First-principles data

Within r²SCAN+rVV10, C5H7N9 (space group Pc) is found to have a dE_g/dP of -174 meV/GPa, a calculated ∂E_g/∂(ln V) of 2.55 eV, a calculated logarithmic volume derivative of the minimum direct bandgap of 2.28 eV and a B of 14.6 GPa.